## RhCuGa2 [#67], pair: Cu Ga
PET-MAD, in a cluster expansion on structures that the potential relaxed and DFT didn't results
remark: or higher
temperature of full disorder by a learned potential's cluster expansion: 4000 K